Calculated properties

| formula | symmetry | theory | calculated minimum direct band gap [eV] |
|---|---|---|---|
| rhombohedral perovskite mercury titanate | R-3c | HSE06 | 2.82 |